DFT results

[HSE06] wurtzite CdSe (P63mc), interstitial C: distance from the C atom to its nearest neighbour, Se (charge +3) = 1.89 Å, distance from the C atom to its nearest neighbour, Se (charge +1) = 1.74 Å, distance from the C atom to its nearest neighbour, Se (charge 0) = 1.82 Å